DFT results

Q: What does SevenNet-0 (machine-learned potential) give for RhLuLiSb in Imm2?
A: The volume is 17.8 Å³/atom.

Q: What does MACE-MPA-0 (machine-learned potential) give for La4Co2ZnCd2 in Pm?
A: The volume is 25.3 Å³/atom.

Q: What does r2SCAN+rVV10 give for the (110) surface of Heusler InAg2Y (4.9 Å film)?
A: The density of states within about 0.2 eV of the Fermi level is 0.474 states/eV per atom.

Q: What does DFT (PBEsol) give for a (010) film of FrNa2Bi (about 8 Å thick (on the ordered crystal's own axes))?
A: The ionization energy is 2.79 eV.